Calculated properties

PBEsol predicts that Hg substituting for In in CdInAlO4 (space group R3m) (under +1.5% of biaxial strain in the (0001) plane (on the ordered crystal's own axes), 1 in 4) has a cell length a of 3.370 angstrom, a lattice parameter c of 26.83 angstrom, an average nearest-neighbor distance at the 6-coordinate dopant site of 2.305 angstrom and a per-atom volume change ΔV/V_0 of 0.696 %.
LDA predicts that a (11-20)-oriented surface of MgAg (space group R-3m, rhombohedral) (7.5 Å thick film) has an average DOS within approximately ±0.2 eV of the Fermi level of 0.416 states/eV per atom.
rev-vdW-DF2 gives a sheet of WMoO6 (space group Pm) (2 layers) a ⟨d_NN⟩ of 1.787 angstrom, a separation of the outermost nuclei along the surface normal of 13.56 angstrom and an average layer-to-layer distance of 7.212 angstrom.
PBE+D3(BJ) gives TiSnS3Se (space group P3m1) a cell length a of 3.555 angstrom and a lattice parameter c of 11.66 angstrom.
WC gives a neutral Ba interstitial in BaTiSi3O9 (space group P-6c2, hexagonal) (periodic cell with 28 atoms) (remark: doubtful) a net spin magnetisation per cell of 2 μB and a largest on-site spin moment of 0.909 μB.
LDA gives MnP-type NiSi (space group Pnma, orthorhombic) an average DOS within approximately ±0.2 eV of the Fermi level of 0.290 states/eV per atom.
PBE gives a thin film exposing the (100) face of SnBi (ca. 9 Å thick, outermost tin exchanged for indium) an electron work function of 4.11 eV.
HSE03 gives a (010)-oriented surface of GeSiN2O (space group Cm, monoclinic) (7.5 Å thick film) an E_vac − E_CBM of 4.69 eV.